{"compound": "the reaction Ru(CH2CHCHCH2)(CO)3* → Ru(CH2CHCHCH2)(CO)2* + CO* on Ru(0001)", "method": "harmonic transition-state theory on RPBE//rev-vdW-DF2", "remark": "a ligand is bound by another atom than usual", "log10 of the forward rate constant in s⁻¹ (200 °C)": 7.0, "log10 of the forward rate constant in s⁻¹ (300 °C)": 8.3, "log10 of the forward rate constant in s⁻¹ (400 °C)": 9.1}
{"compound": "BSG oxide with a 4:15 B-to-Si atomic ratio (simulation cell Si₃₀B₈O₇₂)", "system": "one H2O molecule, at one cell's lowest site, centred 2.06 Å from the nearest atom of the undisturbed glass, closest contact O to B 1.70 Å, at rest", "method": "r2SCAN+rVV10", "remark": "the glass is a bond-switching model", "harmonic wavenumber of the guest with the glass held still (highest mode) [cm-1]": 3610, "harmonic wavenumber of the guest with the glass held still (2nd highest mode) [cm-1]": 3510, "harmonic wavenumber of the guest with the glass held still (3rd highest mode) [cm-1]": 1630, "harmonic wavenumber of the guest with the glass held still (4th highest mode) [cm-1]": 880, "harmonic wavenumber of the guest with the glass held still (5th highest mode) [cm-1]": 740, "harmonic wavenumber of the guest with the glass held still (6th highest mode) [cm-1]": 450}
{"compound": "zinc-blende InAs", "space_group": "F4̄3m", "system": "Mo-for-In substitution (Mo_In), charge +1, 2 unpaired electrons, no free-carrier scattering", "method": "r2SCAN + T-matrix and Boltzmann transport", "remark": "this method missed its lab check on dopants that give free carriers; the defect's scattering is probably a little low; leaves out scattering by the defect's spin or reorientation; the host's gap nearly or wholly closes in this functional", "lattice thermal conductivity at 300 K (1e17 defects/cm³) [W/(m K)]": 24.2, "lattice thermal conductivity at 300 K (1e18 defects/cm³) [W/(m K)]": 24.1, "lattice thermal conductivity at 300 K (1e19 defects/cm³) [W/(m K)]": 23.3, "lattice thermal conductivity at 300 K (1e20 defects/cm³) [W/(m K)]": 18.5, "lattice thermal conductivity at 300 K (1e21 defects/cm³) [W/(m K)]": 9.97}
{"compound": "Ga₂O₃ (amorphous)", "system": "O atom (bonded to 3 Ga; 3.74 Å from the defect) at an O vacancy (charge +2; the missing O was bonded to 4 Ga; nearest metals Ga at 2.1 Å, Ga at 2.1 Å, Ga at 2.3 Å, Ga at 2.4 Å and Ga at 3.1 Å)", "method": "DFT-r2SCAN", "remark": "such values missed their lab check; a learned potential made the glass", "quadrupole coupling C_Q of ¹⁷O [MHz]": 6.05, "field-gradient asymmetry η": 0.14}
{"compound": "cubic Y₂O₃", "space_group": "Ia3̄", "system": "N–vacancy complex (N_O–V_O), charge +2, spin 1/2, about C1 symmetry, nucleus: O with 4 Y at 2.24 to 2.34 Å, 3.23 Å from the atom with the most spin", "method": "r2SCAN on HSE06 geometries", "quadrupole coupling eQVzz/h of ¹⁷O [MHz]": -0.66, "net spin on the atom (in its Voronoi cell) [electrons]": 0.009}
{"compound": "reconstructed bare m-HfO₂ (001), with O swapped for 2 Cl at 5.7 nm⁻²", "system": "recoil ejection of HfCl from the surface, kick along the outward normal to the group HfCl as a whole, which has 2 Hf-O and 3 Hf-Cl bonds to the surface and whose Hf lies 2.26 Å below the highest atom, 1.06 nm² cell at 0 K, one trajectory after a recoil of 10.42 eV, the departing fragment being the kicked atoms with any ligands that hung on them, less any that have broken away", "method": "r2SCAN molecular dynamics", "remark": "may be off, as the trajectory didn't conserve energy well", "rise of the departing fragment (at 344.74 fs) [Å]": 3.51, "rise of the departing fragment (at 553.18 fs) [Å]": 4.00, "rise of the departing fragment (at 734.17 fs) [Å]": 4.51, "rise of the departing fragment (at 863.11 fs) [Å]": 5.01, "rise of the departing fragment (at 960.09 fs) [Å]": 5.51}
{"compound": "CHC on Ir(111) with 5.8 preadsorbed N atoms per nm²", "system": "1.03 nm² cell", "method": "RPBE//rev-vdW-DF2", "remark": "the same calculation in rev-vdW-DF2 missed its lab check on clean surfaces; the layer rearranges into a higher form than its reference, and a lower one may exist", "formation energy (against CH4(g) and H2(g)) [eV]": 4.24, "change in adsorption energy from the clean surface (positive if weaker) [eV]": 1.03}
{"compound": "the reaction Ir(CH2CHCH2)* → Ir(CH2CHCH)* + H* on Si-terminated IrSi(011) (axes b < a < c) precovered with 15.3 Si per nm²", "system": "1.57 nm² cell", "method": "optB88-vdW//rev-vdW-DF2", "remark": "the same calculation in rev-vdW-DF2 missed its lab check on clean surfaces' barriers; the surface itself rearranges; the layer is metastable; it binds differently on the clean surface", "energy of the transition state less that on the clean surface, both relative to the gas [eV]": -1.10}
{"compound": "BAs (F-43m) with Te on 1.56% of the As sites (5.7×10²⁰ cm⁻³)", "system": "periodic array of neutral dopants, at the undoped r2SCAN lattice, no spin-orbit coupling", "method": "DFT-r2SCAN", "remark": "not checked against measurements", "dopant scattering potential for electrons (rms matrix element times cell volume, between states 0.66 Å⁻¹ apart and 0.01 eV from the band edge) [eV Å³]": 35}
{"compound": "(001)Si/SiO₂ structure", "system": "O atom (bonded to 2 Si at 1.64 Å with an angle of 145°; 5.0 Å from the defect's centre; 0.7 Å into the Si from the interface) at P on Si's site with added H (charge 0; 3.2 Å into the Si from the interface) in a stack", "method": "HSE06 ΔSCF", "remark": "atoms' shifts narrowly missed their lab check; one small model of the interface; includes this model's interface dipole", "core-level O 1s binding-energy shift (relative to the mean line inside the amorphous SiO2 without the defect) [eV]": -1.32}
{"compound": "GaN with SiO₂ films on its polar faces", "system": "Ga atom (bonded to 2 N at 1.86 to 1.88 Å and 1 O at 1.91 Å; 1.8 Å from the defect's centre; 1.0 Å into the GaN from the interface at the Ga face (0001) of GaN) at an N vacancy (charge +3; 1.3 Å into the GaN from the interface at the Ga face (0001) of GaN) in a stack", "method": "PBEsol ΔSCF on HSE06 geometries", "remark": "atoms' shifts narrowly missed their lab check; one small model of the interface; includes a wider rearrangement of the stack; atoms move off their sites; a final state kept from drawing electrons into an empty level; not converged with the cell's size", "core-level Ga 2p binding-energy shift (relative to the mean line inside the GaN without the defect) [eV]": 2.25, "initial-state part of the Ga 2p shift (relative to the mean line inside the GaN without the defect) [eV]": 2.15}
{"compound": "substitutional F at the O site in amorphous InGaZnO₄ quenched at 3 K/ps", "system": "at an O site originally bonded to Ga at 1.88 Å, Zn at 2.02 Å, Zn at 2.10 Å, In at 2.29 Å", "method": "DFT-r2SCAN", "remark": "a learned potential made the glass; not checked against measurements; one site in one model", "Fermi level, counted upwards from the conduction band minimum, at which the ion takes two electrons and parts into a neutral O vacancy and a distant ion (charge +1) [eV]": 1.01}
{"compound": "(101) surface of α-cristobalite SiO₂ with a single-silanol density of 4.9 nm⁻²", "system": "etch step (*NH)SiF(CH3)2 + HF(g) + H2O(g) → *NH2 + H2O(g) + SiF2(CH3)2(g) (HF breaking the last Si-N back bond, with H2O as the proton's relay), 1.63 nm² cell", "method": "rev-vdW-DF2//r2SCAN+rVV10", "remark": "r2SCAN+rVV10 missed its lab check on barriers; a higher saddle may lie on the way", "activation barrier (from the adsorbed state) [eV]": 0.73, "transition-state energy (relative to the separated reactants) [eV]": -0.62, "reverse barrier (from the adsorbed products) [eV]": 0.78, "overall barrier (largest rise from any state to a later one, desorption included) [eV]": 0.82}
{"compound": "a-GaZnO (Ga:Zn = 2:1)", "system": "O atom (neighbours Ga at 1.86 Å (which has 4 O), Ga at 1.87 Å (4 O), Ga at 1.88 Å (4 O)), defect-free, quenched sample 8, 1 eV broadening, energy scale calibrated to ZnO's measured peak", "method": "LAK with a full core hole on r2SCAN geometries", "remark": "not checked against measurements; a learned potential made the glass", "peak cross-section of the O K-edge absorption (1st of 2 peaks) [Mb]": 1.15, "peak cross-section of the O K-edge absorption (2nd of 2 peaks) [Mb]": 0.41}
{"compound": "cyclo[C(CH3)(CHC(CH3)(O))OSi] adsorbed on Rh(100)", "method": "RPBE//rev-vdW-DF2", "remark": "the same calculation in rev-vdW-DF2 missed its lab check", "formation energy (against CH4(g), H2O(g), SiH4(g) and H2(g)) [eV]": 4.06}
{"compound": "adsorbate-free Si₀.₅Ge₀.₅(100)-p(2×2) (buckled dimers)", "system": "etch step F2(g) → F (on 1 Ge) + F (on 1 Si) (F2 breaking its F-F bond), 1.22 nm² cell", "method": "r2SCAN+rVV10", "remark": "one random arrangement of the alloy", "zero-point correction to the reaction energy (from the separated reactants to the product) [eV]": 0.07}
{"compound": "elementary step *CH₃CHCH₃ → *CH₃CHCH₂ + *H on the Si/Ti-terminated (131) facet of TiSi₂ (C54 structure, a < b < c)", "method": "r2SCAN+rVV10//rev-vdW-DF2", "remark": "the same calculation in rev-vdW-DF2 missed its lab check", "activation barrier from the adsorbed reactant [eV]": 0.80}
{"compound": "non-crystalline In–Ga–Zn oxide with [In]:[Ga]:[Zn] = 2:1:3", "system": "O atom (bonded to 2 In, 1 Ga and 1 Zn; 3.54 Å from the defect) at interstitial H (charge -1; as a hydroxyl; nearest metals Zn at 2.5 Å, Zn at 2.6 Å, In at 2.8 Å, Ga at 3.0 Å and In at 3.2 Å)", "method": "DFT-r2SCAN", "remark": "not checked against measurements; a learned potential made the glass; it may ionize in a larger cell; metals trap two of the electrons, and in HSE06 such forms are almost never as stable as charge +1; includes a lasting rearrangement of the glass; without the cell's charged background, about 0.2 eV higher per unit of positive charge; with the core hole its sign may differ", "initial-state O 1s binding-energy shift (relative to its element's mean in the defect-free film) [eV]": 0.48, "initial-state O 1s binding-energy shift (relative to the same atom without the defect) [eV]": 0.16}
{"compound": "breaking of the Si-O bond in a cluster model of SiO₂, Si(OSiH₃)₂(OH)-OH, on reaction with H₂F₃⁻ in the aqueous phase", "system": "3 further explicit waters, etchant at 1 mol/L, associative path", "method": "ωB97M-V/SMD//B3LYP-D4", "remark": "this method missed its lab check", "Gibbs energy barrier at 25 °C (largest rise from the reactants or any minimum reached first) [kJ/mol]": 46.3, "log10 of the Eyring rate per bond in s⁻¹ (25 °C, 1 mol/L of etchant)": 4.7, "log10 of the second-order Eyring rate constant per bond in L mol⁻¹ s⁻¹ (25 °C, dilute limit)": 4.7}
{"compound": "the reaction SiH3Cl* → SiH2Cl* + H* on Si-terminated PtSi(011) (axes b < a < c) precovered with 5.1 F per nm²", "system": "1.58 nm² cell", "method": "harmonic transition-state theory on RPBE//rev-vdW-DF2", "remark": "the reactant is unbound in this method, so this means little", "log10 of the forward rate constant in s⁻¹ (200 °C)": 2.8, "log10 of the forward rate constant in s⁻¹ (300 °C)": 4.5, "log10 of the forward rate constant in s⁻¹ (400 °C)": 5.7}
{"compound": "monoclinic ZrO₂", "space_group": "P2₁/c", "system": "Os-for-Zr substitution (Os_Zr), charge -3, spin 1/2, about C1 symmetry, nucleus: Zr with 7 O at 2.06 to 2.22 Å, 3.55 Å from the atom with the most spin", "method": "DD-PBE0 on HSE06 geometries", "remark": "not checked against measurements; this charge is never the stable one", "quadrupole coupling eQVzz/h of ⁹¹Zr [MHz]": -18.0}
{"compound": "H loss from cyclic C(CHCH₂)CCHCHCH* to cyclic C(CHCH₂)CCCHCH* and adsorbed H on Al-terminated NiAl(100)", "method": "rev-vdW-DF2", "remark": "this method missed its lab check", "activation barrier from the adsorbed reactant [eV]": 1.28}
{"compound": "non-crystalline In–Ga–Zn oxide with [In]:[Ga]:[Zn] = 3:1:1", "system": "O atom (bonded to 3 In; 3.76 Å from the defect) at interstitial H (charge -1; as H on metal; nearest metals Zn at 1.6 Å, Ga at 1.8 Å, In at 3.1 Å, In at 3.3 Å and In at 3.3 Å)", "method": "DFT-r2SCAN", "remark": "not checked against measurements; a learned potential made the glass; usually not the lowest form at this charge; without the cell's charged background, about 0.2 eV higher per unit of positive charge; with the core hole its sign may differ", "initial-state O 1s binding-energy shift (relative to its element's mean in the defect-free film) [eV]": -0.61, "initial-state O 1s binding-energy shift (relative to the same atom without the defect) [eV]": -0.02}
{"compound": "oxygen vacancy with an added hydrogen atom near the interface of Al₂O₃ deposited on GaN(0001)", "system": "2.7 Å into the amorphous Al2O3 from interface 1, the Ga face, (0001), of GaN against Al2O3", "method": "DFT-HSE06", "remark": "one site in one model; includes a wider rearrangement of the stack; a lower structure may be missing; the passivant doesn't stay bonded at the defect; its depth differs with its charge; not checked against measurements", "passivation reaction energy (negative if exothermic) exchanging atoms with H2 molecules (Fermi level at mid-gap of GaN) [eV]": 0.46}